First-principles data

r2SCAN run on tetragonal HoNi2Ge2 in I4/mmm finished: width of the hyperbolic region = 0.00 eV
r2SCAN run on Ce2IrIn8 in P4/mmm finished: width of the hyperbolic region = 0.00 eV
r2SCAN run on Zr2PdH2 in I4/mmm finished: width of the hyperbolic region = 0.00 eV
r2SCAN run on monoclinic Co3AlSi5 in C2/c finished: width of the hyperbolic region = 0.00 eV
r2SCAN run on orthorhombic Cu13Al3 in Amm2 finished: width of the hyperbolic region = 0.00 eV
r2SCAN run on orthorhombic Ti4PN2 in Cmcm finished: width of the hyperbolic region = 0.00 eV
r2SCAN run on tetragonal NiIrZn2 in P4/mmm finished: width of the hyperbolic region = 0.00 eV
r2SCAN run on Er2Au2In in P4/mbm finished: width of the hyperbolic region = 0.00 eV
r2SCAN run on orthorhombic Ag3Sn in Imm2 finished: width of the hyperbolic region = 0.00 eV
r2SCAN run on Mg3Pd4In in I4/mmm finished: width of the hyperbolic region = 0.00 eV
r2SCAN run on orthorhombic MgPt5 in Cmmm finished: width of the hyperbolic region = 0.00 eV
r2SCAN run on GdPd2Si2 in I4/mmm finished: width of the hyperbolic region = 0.00 eV